Crystal & Symmetry & System & Functional & Remark & Result \\
\hline
Ti2Mo2CN & I-4m2 & (100) surface, 4.2 Å film & r²SCAN & - & density of states within about 0.2 eV of the Fermi energy 0.650 states/eV per atom \\
rock-salt ZrN & Fm-3m & - & PW91 & - & density of states within about 0.2 eV of the Fermi energy 0.328 states/eV per atom; average vF 10.30 10⁵ m/s \\
(111)-oriented In3 La1 surface & Pm-3m, cubic & thickness t = 5.4 Å & revPBE & - & density of states within about 0.2 eV of the Fermi energy 0.531 states/eV per atom \\
(100)-oriented Ge1 Si1 Ti1 surface & Fdd2, orthorhombic & thickness t = 4.9 Å & r²SCAN & - & density of states within about 0.2 eV of the Fermi energy 0.455 states/eV per atom \\
Hg2 K1 & - & (110) thin film, ≈9-Å-thick layer & GGA-PBEsol & doubtful & density of states within about 0.2 eV of the Fermi energy 0.384 states/eV per atom \\
Bi3Sb & Cm & (010) surface, 4.5 Å film & GGA-PBE & - & density of states within about 0.2 eV of the Fermi energy 0.323 states/eV per atom \\
As1 Br1 Pt1 & P3m1, trigonal & - & PBE+D3(BJ) & doubtful & density of states within about 0.2 eV of the Fermi energy 0.105 states/eV per atom \\
HfTi3N4 & C2/m & (010) surface, 7.6 Å film & GGA-PBE & - & density of states within about 0.2 eV of the Fermi energy 0.554 states/eV per atom \\